Simulation summary

interstitial O near the interface of amorphous HfO2 on monolayer MoS2, 0.4 Å into the monolayer MoS2 from interface 1, bonded to 3 Hf at charge +1, bonded to 3 Hf at charge -2
functional: HISS
remark: one site in one model; includes a wider rearrangement of the stack; the defect moves or rebonds away from this site; not converged with the cell's size; its depth differs with its charge; the same calculation in HSE06 missed its lab check
transition level above valence band of monolayer MoS2 (0/-2): 1.95 eV